DFT results

compound  space group  method  result
Cu5 Pd1 Pt6  P2/m, #10  r²SCAN  optical dielectric constant (real part, 633 nm) -15; ε_2 at 633 nm 18
Ir1 Mg2 Sn2  C2/m, #12  r²SCAN  average Bader charge of Mg 1.56 e; average Bader charge of Ir -2.33 e; average Bader charge of Sn -0.40 e